crystal  system  theory  remark  result
free-standing rutile (P42/mnm) GeO2(110) slab with 6 cation layers  (2×1) surface supercell, unpassivated, 2 N_O + 1 V_O per 36 Å², dopants in the subsurface (second) cation layer  r2SCAN+rVV10  not checked against measurements  mean change on doping in the bond vectors of cation layer 1 (counted from the face near the dopants) 0.35 Å; mean change on doping in the bond vectors of cation layer 2 (counted from the face near the dopants) 0.29 Å; mean change on doping in the bond vectors of cation layer 3 (counted from the face near the dopants) 0.03 Å; mean change on doping in the bond vectors of cation layer 4 (counted from the face near the dopants) 0.01 Å; mean change on doping in the bond vectors of cation layer 5 (counted from the face near the dopants) 0.01 Å; mean change on doping in the bond vectors of cation layer 6 (counted from the face near the dopants) 0.00 Å
slab model of the monoclinic ZrO2 (-111) surface (P21/c, free-standing, 6 cation layers)  Zn-doped in the first subsurface cation layer, 1 Zn on Zr sites and 1 oxygen vacancy per 44 Å², unpassivated  r2SCAN+rVV10  not checked against measurements  mean change on doping in the bond vectors of cation layer 1 (counted from the face near the dopants) 0.86 Å; mean change on doping in the bond vectors of cation layer 2 (counted from the face near the dopants) 0.50 Å; mean change on doping in the bond vectors of cation layer 3 (counted from the face near the dopants) 0.20 Å; mean change on doping in the bond vectors of cation layer 4 (counted from the face near the dopants) 0.10 Å; mean change on doping in the bond vectors of cation layer 5 (counted from the face near the dopants) 0.06 Å; mean change on doping in the bond vectors of cation layer 6 (counted from the face near the dopants) 0.05 Å
isolated slab with 6 metal-atom layers built from bulk ferroelectric Pca21 ZrO2 in the (001) orientation  polar c axis, 1×2 cell, 2 OH⁻ on the P+ face and 2 H⁺ on the P− face, 1 Ba_Zr + 1 V_O per 53 Å² cell, Ba in the outermost cation layer of the P− face  r2SCAN+rVV10  not checked against measurements; includes a lasting rearrangement of the host  mean change on doping in the bond vectors of cation layer 1 (counted from the polarization's positive face) 0.00 Å; mean change on doping in the bond vectors of cation layer 2 (counted from the polarization's positive face) 0.01 Å; mean change on doping in the bond vectors of cation layer 3 (counted from the polarization's positive face) 0.02 Å; mean change on doping in the bond vectors of cation layer 4 (counted from the polarization's positive face) 0.06 Å; mean change on doping in the bond vectors of cation layer 5 (counted from the polarization's positive face) 0.31 Å; mean change on doping in the bond vectors of cation layer 6 (counted from the polarization's positive face) 0.66 Å
isolated slab with 6 metal-atom layers built from bulk ferroelectric Pca21 Hf0.5Zr0.5O2 in the (001) orientation  polarization along c, alternating Hf and Zr planes, 1×2 surface cell, 2 × (OH⁻ on +P, H⁺ on −P), 2 Y on Hf sites and 1 O vacancy per 53 Å² cell, dopants mid-film  r2SCAN+rVV10  not checked against measurements; the doped film is only metastable; includes a lasting rearrangement of the host  mean change on doping in the bond vectors of cation layer 1 (counted from the polarization's positive face) 0.04 Å; mean change on doping in the bond vectors of cation layer 2 (counted from the polarization's positive face) 0.07 Å; mean change on doping in the bond vectors of cation layer 3 (counted from the polarization's positive face) 0.19 Å; mean change on doping in the bond vectors of cation layer 4 (counted from the polarization's positive face) 0.36 Å; mean change on doping in the bond vectors of cation layer 5 (counted from the polarization's positive face) 0.49 Å; mean change on doping in the bond vectors of cation layer 6 (counted from the polarization's positive face) 0.48 Å
slab model of the monoclinic HfO2 (001) surface (P21/c, free-standing, 6 cation layers)  2×1 cell, bare, doped with 2 N for O and 1 O vacancy per 53 Å² cell, dopants in the middle layers  r2SCAN+rVV10  not checked against measurements  mean change on doping in the bond vectors of cation layer 1 (counted from the surface, mean of both faces) 0.04 Å; mean change on doping in the bond vectors of cation layer 2 (counted from the surface, mean of both faces) 0.07 Å; mean change on doping in the bond vectors of cation layer 3 (counted from the surface, mean of both faces) 0.25 Å
a free-standing (001) film of 6 cation layers cut from antipolar orthorhombic (Pbca) ZrO2  indexed on a 10.1 × 5.3 × 5.1 Å cell, bare, doped with 2 Al for Zr and 1 O vacancy per 53 Å² cell, dopants in the second cation layer  r2SCAN+rVV10  not checked against measurements; includes a lasting rearrangement of the host  mean change on doping in the bond vectors of cation layer 1 (counted from the face near the dopants) 0.64 Å; mean change on doping in the bond vectors of cation layer 2 (counted from the face near the dopants) 0.79 Å; mean change on doping in the bond vectors of cation layer 3 (counted from the face near the dopants) 0.26 Å; mean change on doping in the bond vectors of cation layer 4 (counted from the face near the dopants) 0.06 Å; mean change on doping in the bond vectors of cation layer 5 (counted from the face near the dopants) 0.04 Å; mean change on doping in the bond vectors of cation layer 6 (counted from the face near the dopants) 0.03 Å
isolated slab with 6 metal-atom layers built from bulk ferroelectric Pca21 Hf0.5Zr0.5O2 in the (010) orientation  polar axis c, Hf and Zr in alternate planes, 2×1 cell, bare, doped with 1 Sr for Hf and 1 O vacancy per 53 Å² cell, dopants in the second cation layer  r2SCAN+rVV10  not checked against measurements  mean change on doping in the bond vectors of cation layer 1 (counted from the face near the dopants) 0.63 Å; mean change on doping in the bond vectors of cation layer 2 (counted from the face near the dopants) 0.79 Å; mean change on doping in the bond vectors of cation layer 3 (counted from the face near the dopants) 0.47 Å; mean change on doping in the bond vectors of cation layer 4 (counted from the face near the dopants) 0.22 Å; mean change on doping in the bond vectors of cation layer 5 (counted from the face near the dopants) 0.07 Å; mean change on doping in the bond vectors of cation layer 6 (counted from the face near the dopants) 0.03 Å
a free-standing (100) film of 6 cation layers cut from polar orthorhombic (Pca21) HfO2  polar axis c, 1×2 cell, bare, doped with 1 Y for Hf and 1 interstitial H per 51 Å² cell, dopants in the outermost cation layer  r2SCAN+rVV10  not checked against measurements; the doped film is only metastable  mean change on doping in the bond vectors of cation layer 1 (counted from the face near the dopants) 0.19 Å; mean change on doping in the bond vectors of cation layer 2 (counted from the face near the dopants) 0.08 Å; mean change on doping in the bond vectors of cation layer 3 (counted from the face near the dopants) 0.02 Å; mean change on doping in the bond vectors of cation layer 4 (counted from the face near the dopants) 0.00 Å; mean change on doping in the bond vectors of cation layer 5 (counted from the face near the dopants) 0.01 Å; mean change on doping in the bond vectors of cation layer 6 (counted from the face near the dopants) 0.00 Å
a free-standing (10-10) film of 6 cation layers cut from wurtzite (P63mc) ZnO  2×1 cell, bare, doped with 1 Ca for Zn per 34 Å² cell, dopants in the outermost cation layer  r2SCAN+rVV10  not checked against measurements  mean change on doping in the bond vectors of cation layer 1 (counted from the face near the dopants) 0.23 Å; mean change on doping in the bond vectors of cation layer 2 (counted from the face near the dopants) 0.03 Å; mean change on doping in the bond vectors of cation layer 3 (counted from the face near the dopants) 0.01 Å; mean change on doping in the bond vectors of cation layer 4 (counted from the face near the dopants) 0.00 Å; mean change on doping in the bond vectors of cation layer 5 (counted from the face near the dopants) 0.00 Å; mean change on doping in the bond vectors of cation layer 6 (counted from the face near the dopants) 0.00 Å
free-standing rutile (P42/mnm) GeO2(110) slab with 6 cation layers  dopants in the surface cation layer: 1 Si for Ge in a bare 2×1 cell of 36 Å²  r2SCAN+rVV10  not checked against measurements  mean change on doping in the bond vectors of cation layer 1 (counted from the face near the dopants) 0.06 Å; mean change on doping in the bond vectors of cation layer 2 (counted from the face near the dopants) 0.01 Å; mean change on doping in the bond vectors of cation layer 3 (counted from the face near the dopants) 0.01 Å; mean change on doping in the bond vectors of cation layer 4 (counted from the face near the dopants) 0.00 Å; mean change on doping in the bond vectors of cation layer 5 (counted from the face near the dopants) 0.00 Å; mean change on doping in the bond vectors of cation layer 6 (counted from the face near the dopants) 0.00 Å
isolated slab with 6 metal-atom layers built from bulk ferroelectric Pca21 ZrO2 in the (111) orientation  P along [001], 1×2 supercell, 2 each of OH⁻ on the (+) polar surface and H⁺ on the (−) polar surface, Zr-site doping with 2 La plus 1 O vacancy per 92 Å² supercell, La in cation layer 1 counted from the (+) surface  r2SCAN+rVV10  not checked against measurements  mean change on doping in the bond vectors of cation layer 1 (counted from the polarization's positive face) 0.40 Å; mean change on doping in the bond vectors of cation layer 2 (counted from the polarization's positive face) 0.08 Å; mean change on doping in the bond vectors of cation layer 3 (counted from the polarization's positive face) 0.02 Å; mean change on doping in the bond vectors of cation layer 4 (counted from the polarization's positive face) 0.01 Å; mean change on doping in the bond vectors of cation layer 5 (counted from the polarization's positive face) 0.00 Å; mean change on doping in the bond vectors of cation layer 6 (counted from the polarization's positive face) 0.00 Å
slab model of the monoclinic Hf0.5Zr0.5O2 (-111) surface (P21/c, free-standing, 6 cation layers)  Hf and Zr in alternate planes, bare, doped with 1 Ge for Hf per 44 Å² cell, dopants in the outermost cation layer  r2SCAN+rVV10  not checked against measurements  mean change on doping in the bond vectors of cation layer 1 (counted from the face near the dopants) 0.54 Å; mean change on doping in the bond vectors of cation layer 2 (counted from the face near the dopants) 0.19 Å; mean change on doping in the bond vectors of cation layer 3 (counted from the face near the dopants) 0.07 Å; mean change on doping in the bond vectors of cation layer 4 (counted from the face near the dopants) 0.03 Å; mean change on doping in the bond vectors of cation layer 5 (counted from the face near the dopants) 0.01 Å; mean change on doping in the bond vectors of cation layer 6 (counted from the face near the dopants) 0.01 Å
slab model of the monoclinic ZrO2 (-111) surface (P21/c, free-standing, 6 cation layers)  H2O coverage of 2 per face, 1 Sr in place of Zr and 1 missing O per 44 Å² cell, dopants in the second cation plane from the surface  r2SCAN+rVV10  not checked against measurements  mean change on doping in the bond vectors of cation layer 1 (counted from the face near the dopants) 0.23 Å; mean change on doping in the bond vectors of cation layer 2 (counted from the face near the dopants) 0.53 Å; mean change on doping in the bond vectors of cation layer 3 (counted from the face near the dopants) 0.10 Å; mean change on doping in the bond vectors of cation layer 4 (counted from the face near the dopants) 0.03 Å; mean change on doping in the bond vectors of cation layer 5 (counted from the face near the dopants) 0.01 Å; mean change on doping in the bond vectors of cation layer 6 (counted from the face near the dopants) 0.00 Å
isolated slab with 6 metal-atom layers built from bulk ferroelectric Pca21 Hf0.5Zr0.5O2 in the (100) orientation  c as polar axis, alternating Hf and Zr planes, 1×2 cell, no passivation, 2 Gd for Hf with 1 O vacancy per cell of 51 Å², dopants in the top cation layer at the face lower in vacuum level before doping  r2SCAN+rVV10  not checked against measurements; the doped film is only metastable  mean change on doping in the bond vectors of cation layer 1 (counted from the face with the higher vacuum level before doping) 0.01 Å; mean change on doping in the bond vectors of cation layer 2 (counted from the face with the higher vacuum level before doping) 0.02 Å; mean change on doping in the bond vectors of cation layer 3 (counted from the face with the higher vacuum level before doping) 0.04 Å; mean change on doping in the bond vectors of cation layer 4 (counted from the face with the higher vacuum level before doping) 0.14 Å; mean change on doping in the bond vectors of cation layer 5 (counted from the face with the higher vacuum level before doping) 0.41 Å; mean change on doping in the bond vectors of cation layer 6 (counted from the face with the higher vacuum level before doping) 0.80 Å
a free-standing (110) film of 6 cation layers cut from rutile (P42/mnm) TiO2  2×1 cell, bare, doped with 1 Ta for Ti and 1 N for O per 38 Å² cell, dopants in the second cation layer  r2SCAN+rVV10  not checked against measurements  mean change on doping in the bond vectors of cation layer 1 (counted from the face near the dopants) 0.02 Å; mean change on doping in the bond vectors of cation layer 2 (counted from the face near the dopants) 0.07 Å; mean change on doping in the bond vectors of cation layer 3 (counted from the face near the dopants) 0.03 Å; mean change on doping in the bond vectors of cation layer 4 (counted from the face near the dopants) 0.01 Å; mean change on doping in the bond vectors of cation layer 5 (counted from the face near the dopants) 0.01 Å; mean change on doping in the bond vectors of cation layer 6 (counted from the face near the dopants) 0.00 Å
a free-standing (-111) film of 6 cation layers cut from monoclinic (P21/c) Hf0.5Zr0.5O2  Hf and Zr in alternate planes, bare, doped with 1 Mg for Hf and 1 O vacancy per 44 Å² cell, dopants in the second cation layer  r2SCAN+rVV10  not checked against measurements; includes a move of the O vacancy to the surface  mean change on doping in the bond vectors of cation layer 1 (counted from the face near the dopants) 0.81 Å; mean change on doping in the bond vectors of cation layer 2 (counted from the face near the dopants) 0.34 Å; mean change on doping in the bond vectors of cation layer 3 (counted from the face near the dopants) 0.15 Å; mean change on doping in the bond vectors of cation layer 4 (counted from the face near the dopants) 0.07 Å; mean change on doping in the bond vectors of cation layer 5 (counted from the face near the dopants) 0.04 Å; mean change on doping in the bond vectors of cation layer 6 (counted from the face near the dopants) 0.03 Å
isolated slab with 6 metal-atom layers built from bulk ferroelectric Pca21 HfO2 in the (100) orientation  polarization axis c, 1×2 in-plane supercell, no surface passivation, 1 Hf replaced by Be plus 1 O vacancy per 51 Å², substitution one cation layer below the outermost  r2SCAN+rVV10  not checked against measurements  mean change on doping in the bond vectors of cation layer 1 (counted from the face near the dopants) 0.69 Å; mean change on doping in the bond vectors of cation layer 2 (counted from the face near the dopants) 0.69 Å; mean change on doping in the bond vectors of cation layer 3 (counted from the face near the dopants) 0.70 Å; mean change on doping in the bond vectors of cation layer 4 (counted from the face near the dopants) 0.22 Å; mean change on doping in the bond vectors of cation layer 5 (counted from the face near the dopants) 0.07 Å; mean change on doping in the bond vectors of cation layer 6 (counted from the face near the dopants) 0.04 Å
isolated slab with 6 metal-atom layers built from bulk ferroelectric Pca21 ZrO2 in the (010) orientation  c is the polar axis, 2×1 in-plane supercell, bare, 1 Ge on Zr sites per 54 Å² cell, in the outermost cation layer  r2SCAN+rVV10  not checked against measurements  mean change on doping in the bond vectors of cation layer 1 (counted from the face near the dopants) 0.17 Å; mean change on doping in the bond vectors of cation layer 2 (counted from the face near the dopants) 0.13 Å; mean change on doping in the bond vectors of cation layer 3 (counted from the face near the dopants) 0.04 Å; mean change on doping in the bond vectors of cation layer 4 (counted from the face near the dopants) 0.02 Å; mean change on doping in the bond vectors of cation layer 5 (counted from the face near the dopants) 0.01 Å; mean change on doping in the bond vectors of cation layer 6 (counted from the face near the dopants) 0.00 Å
free-standing (101) slab of tetragonal (P42/nmc) HfO2 with 6 cation layers  indexed on a 3.6 × 3.6 × 5.2 Å cell, clean surfaces, 1 La substituting for Hf and 1 interstitial H per 45 Å² cell, dopants in the subsurface cation layer  r2SCAN+rVV10  not checked against measurements; the doped film is only metastable  mean change on doping in the bond vectors of cation layer 1 (counted from the face near the dopants) 0.58 Å; mean change on doping in the bond vectors of cation layer 2 (counted from the face near the dopants) 0.46 Å; mean change on doping in the bond vectors of cation layer 3 (counted from the face near the dopants) 0.16 Å; mean change on doping in the bond vectors of cation layer 4 (counted from the face near the dopants) 0.05 Å; mean change on doping in the bond vectors of cation layer 5 (counted from the face near the dopants) 0.02 Å; mean change on doping in the bond vectors of cation layer 6 (counted from the face near the dopants) 0.02 Å